Computed values

Calculations on Hf2PdPt (Pmn21) with r²SCAN yield a reflectance at 450 nm of 42 %, a reflectance at 550 nm of 50 %, a reflectance at 633 nm of 51 % and a reflectance at 650 nm of 51 %.